{"compound": "Sr7Co2O10", "space_group": "Imm2", "method": "DFT (r2SCAN)", "remark": "the magnetic order is undecided", "largest local moment [Bohr magnetons]": 1.52, "saturation magnetisation μ_0M_s [T]": 0.13, "magnitude of the spin polarisation of the Fermi-level density of states [%]": 53, "min(E_non-FM) − E_FM [meV per magnetic atom]": 0.0}
{"compound": "Ag3V2F14", "space_group": "R-3m", "method": "r2SCAN+U", "remark": "the magnetic order is undecided", "largest local moment [Bohr magnetons]": 0.22, "saturation magnetisation μ_0M_s [T]": 0.04, "magnitude of the spin polarisation of the Fermi-level density of states [%]": 100, "min(E_non-FM) − E_FM [meV per magnetic atom]": 1}
{"compound": "Cr3VO6", "space_group": "R-3", "method": "r2SCAN+U", "largest local moment [Bohr magnetons]": 2.45, "saturation magnetisation μ_0M_s [T]": 0.00, "min(E_non-FM) − E_FM [meV per magnetic atom]": -34}
{"compound": "L12 Co3Al", "method": "DFT (r2SCAN)", "largest local moment [Bohr magnetons]": 1.61, "saturation magnetisation μ_0M_s [T]": 1.16, "magnitude of the spin polarisation of the Fermi-level density of states [%]": 31, "min(E_non-FM) − E_FM [meV per magnetic atom]": 87}
{"compound": "Cu3Ru7O20", "space_group": "Cmmm", "method": "DFT (r2SCAN)", "largest local moment [Bohr magnetons]": 0.91, "saturation magnetisation μ_0M_s [T]": 0.01, "magnitude of the spin polarisation of the Fermi-level density of states [%]": 16}
{"compound": "Na3FeO4", "space_group": "Pmn2_1", "method": "r2SCAN+U", "largest local moment [Bohr magnetons]": 2.40, "saturation magnetisation μ_0M_s [T]": 0.00, "min(E_non-FM) − E_FM [meV per magnetic atom]": -12}
{"compound": "Na5NiO4", "space_group": "Pmmn", "method": "DFT (r2SCAN)", "largest local moment [Bohr magnetons]": 1.86, "saturation magnetisation μ_0M_s [T]": 0.00, "min(E_non-FM) − E_FM [meV per magnetic atom]": -4}
{"compound": "Na2CoTeO6", "space_group": "R3", "method": "r2SCAN+U", "largest local moment [Bohr magnetons]": 0.97, "saturation magnetisation μ_0M_s [T]": 0.00, "min(E_non-FM) − E_FM [meV per magnetic atom]": -1}
{"compound": "Ti2Fe3Si", "space_group": "P6_3/mmc", "method": "DFT (r2SCAN)", "largest local moment [Bohr magnetons]": 2.14, "saturation magnetisation μ_0M_s [T]": 0.61, "magnitude of the spin polarisation of the Fermi-level density of states [%]": 35}
{"compound": "BaPdF4", "space_group": "Cmc2_1", "method": "r2SCAN+rVV10", "largest local moment [Bohr magnetons]": 1.30, "saturation magnetisation μ_0M_s [T]": 0.00, "min(E_non-FM) − E_FM [meV per magnetic atom]": -160}
{"compound": "PbFe4O2F10", "space_group": "Amm2", "method": "r2SCAN+U", "largest local moment [Bohr magnetons]": 3.94, "saturation magnetisation μ_0M_s [T]": 0.00, "min(E_non-FM) − E_FM [meV per magnetic atom]": -198}
{"compound": "cubic Rb2KFeF6", "method": "DFT-PBE", "largest local moment [Bohr magnetons]": 3.93, "saturation magnetisation μ_0M_s [T]": 0.00, "min(E_non-FM) − E_FM [meV per magnetic atom]": -1}